bare (110) face of InP, reaction Al(CH3)3(g) → Al(CH3)2* + CH3* (dissociative adsorption; Al(CH3)2 goes to the P atom and CH3 to the In atom) at two top atoms that face each other across a trough (bare In and bare P), periodic cell with a 1.47 nm² cross section / HSE06-D3(BJ)//r²SCAN+rVV10 (remark: not checked against measurements) / energy of adsorption of the unreacted species (exothermic taken as negative): -1.57 eV
the gas-phase protolysis BCl2OH + H2O → BCl(OH)2 + HCl / ωB97X-D3(BJ) / reacting B-Cl bond length in reactant 1: 1.75 angstrom / Mayer bond index for the B-Cl bond that reacts in the first reactant: 1.28 / B partial charge in the first reactant (Hirshfeld scheme): 0.22 e / r(H-O) for the reacting bond of reactant 2: 0.96 angstrom / Mayer's bond order for the reacting hydrogen-oxygen bond in the second-listed reactant: 1.00
reaction Rh(EtCp)(chd)* + O* → Rh(EtCp)* + cyclo[CH(O)CHCH2CH2CHCH]* on Rh(100), chd: 1,3-cyclohexadiene / optB88-vdW//rev-vdW-DF2 (remark: this method puts whole depositions too far uphill) / ΔE_rxn (species adsorbed separately): -2.10 eV
Al2SbAs [No. 115], H_Sb, atomically ordered alloy / r²SCAN+rVV10 with HSE06 band edges (remark: such peaks were too low in GaN) / luminescence band maximum for radiative capture of an electron by the defect with charge +2: 0.44 eV
HZO [No. 7], (Ta_Hf–V_O) defect complex, polar orthorhombic phase, Hf and Zr in alternate (001) planes, charge -2, spin 1/2, on the O site with 1 Hf and 2 Zr at a mean 2.11 Å, about C1 symmetry, nucleus: O with 1 Hf at 2.05 Å, 1 Ta at 2.12 Å and 1 Zr at 2.15 Å, 2.12 Å from the atom with the most spin / DD-PBE0 on HSE06 geometries (remark: the sign means little, as η is near 1) / ¹⁷O nuclear quadrupole coupling e²Qq/h: -2.03 MHz
dissociation of adsorbed HCOOH into COOH* and H* on Ru(0001) bearing 1.3 hexafluoroacetylacetonate per nm², 1.59 nm² cell, hfac: hexafluoroacetylacetonate / r²SCAN+rVV10//rev-vdW-DF2 (remark: not checked against measurements; an adsorbed state may be short-lived) / ΔE_rxn (species adsorbed separately): -0.60 eV
wurtzite gallium nitride [No. 186], (Be_Ga–V_N) defect complex, charge +2, atom: Ga with 3 N at 1.86 to 1.87 Å, 2.3 Å from the defect / HSE06 ΔSCF on r²SCAN geometries (remark: such values missed their lab check, which had only other elements) / Ga 2p core-level binding energy shift from the defect-free crystal: 1.73 eV
wurtzite AlN [P63mc], C on N's site next to Si on Al's site, charge +1, spin 1/2, about Cs symmetry / PBEsol on HSE06 geometries / N↑ − N↓ summed over all Al atoms: 0.12 electrons / N↑ − N↓ summed over all C atoms: 0.51 electrons / N↑ − N↓ summed over all N atoms: 0.37 electrons / N↑ − N↓ summed over all Si atoms: 0.01 electrons
beta-Ga2O3 [C2/m], Ca on Ga's site next to a vacancy of O, on the Ga site with 4 O neighbours at a mean 1.84 Å and the O site with 3 Ga neighbours at a mean 1.91 Å, net spin 2 μB at charge +3 and 1 μB at charge +2 / DFT-HSE06 (remark: the host also self-traps holes; such energies were too low in their lab check) / vertical optical transition energy for hole ionization at q = +3: 1.60 eV
the reaction NbCl5* → NbCl4* + Cl* on Si-terminated NbSi2(10-12) precovered with 9.8 H per nm², 1.53 nm² cell / rev-vdW-DF2 (remark: the surface itself rearranges; the layer rearranges into a higher form than its reference, and a lower one may exist) / Nb-Cl separation at the saddle point for the dissociating bond: 3.21 angstrom / imaginary frequency of the transition state (magnitude, rigid slab): 106 cm-1 / net Bader charge of the adsorbate at the transition state: -1.35 e / zero-point energy contribution to the forward activation barrier: -0.01 eV
theta-alumina, V_O, on O bonded to 3 Al at 1.83 Å on average, magnetization 0 μB per cell at charge +2 and 1 μB per cell at charge +1 / DFT-HSE06 (remark: one charge is never the lowest (negative U); such energies were too low in their lab check) / vertical emission energy for radiative electron capture at charge state +2: 0.74 eV / optical ionization energy (vertical) for electron detrapping from charge +1: 5.46 eV / vertical PL energy, valence band hole captured by the defect at q = +1: 1.12 eV / vertical optical transition energy for hole ionization at q = +2: 5.84 eV
Nb_4/β-Si3N4(10-10), NH2 density 4.5 nm⁻², NH density 4.5 nm⁻², unreacted with the surface / rev-vdW-DF2 (remark: the same calculation in r2SCAN+rVV10 missed its lab check; may include a change of the surface itself; rests on an intact structure that is metastable against reacting with the surface; the flat form isn't level) / energy change on going from the flat-lying to the heaped or upright form: -0.44 eV